Calculated properties

SnIn₂SrO₆, (112̄0) thin film, thickness t ≈ 11 Å (ordered-cell indices), S substitution at the outermost O sites by HSE06 → calculated E_g 2.72 eV